| crystal | method | remark | minimum adatom–Au distance at the TS of the lowest-barrier hop [Å] | hTS of the easiest hop (zero at the clean surface's outermost atom) [Å] | Bader charge in the transition state (TS) of the easiest hop [e] | absolute value of the Hirshfeld-projected spin moment on the adatom, easiest-hop TS [μB] |
|---|---|---|---|---|---|---|
| a single Ta adatom on Au(111) under 3% of biaxial compression | r2SCAN+rVV10 | functionals disagree on its spin | 2.50 | 1.69 | 1.30 | 1.21 |